Simulation summary

Ti₂W₂Co₂NiPt [Cmmm, No. 65], -1% biaxial strain in the (001) plane / HSE / density of states N(E) averaged over approximately E_F ± 0.2 eV: 0.593 states/eV per atom
Mo₂ReS₄Se₂ [Cm, No. 8], -1.5% biaxial strain in the (001) plane / r²SCAN+D3(BJ) (remark: doubtful: the average over energy may be far from the value at the Fermi level itself, and can even change the other way) / density of states N(E) averaged over approximately E_F ± 0.2 eV: 0.526 states/eV per atom
intermetallic Ni₂AgAl₅ [Imm2, No. 44] / BEEF-vdW / density of states N(E) averaged over approximately E_F ± 0.2 eV: 0.443 states/eV per atom
intermetallic Pd₂AlPb₃ [Fmm2, No. 42] / r²SCAN / density of states N(E) averaged over approximately E_F ± 0.2 eV: 0.379 states/eV per atom / G_Hill: 22.74 GPa / VRH-averaged elastic modulus E: 61.67 GPa / ν_VRH: 0.356 / polycrystalline longitudinal sound velocity: 3.051 km s⁻¹ / polycrystalline transverse sound velocity: 1.444 km s⁻¹
SrMgCu4Sn2 [R-3m] / GGA-PBEsol / density of states N(E) averaged over approximately E_F ± 0.2 eV: 0.304 states/eV per atom
rhenium germanide (Re₃Ge) [I4/mmm, No. 139] / vdW-DF-cx / density of states N(E) averaged over approximately E_F ± 0.2 eV: 1.163 states/eV per atom / ⟨v_F⟩: 3.932 10⁵ m/s
niobium cobalt platinum silicide (Nb₃Co₂PtSi₃) [P3m1, No. 156] / LAK / density of states N(E) averaged over approximately E_F ± 0.2 eV: 0.291 states/eV per atom / degree of spin polarisation around E_F: 90.98 % / highest spin magnetic moment among all atomic sites: 1.263 Bohr magnetons
strontium iron molybdenum selenide (Sr₂FeMoSe₆) [Fm3̄m, No. 225] / GGA-PBEsol / density of states N(E) averaged over approximately E_F ± 0.2 eV: 0.901 states/eV per atom / degree of spin polarisation around E_F: -3.57 % / highest spin magnetic moment among all atomic sites: 2.886 Bohr magnetons